Task: estimate the DFT (r2SCAN) result for ScMg₅ (space group P4/mmm).
Answer: energy of formation 0.0 eV per atom

Q: What does DFT (r2SCAN) give for LaPdAg₂In₄ (space group R-3m)?
A: The width of hyperbolic range is 0.00 eV and the mean interband ε2 from 800 to 2500 nm is 31.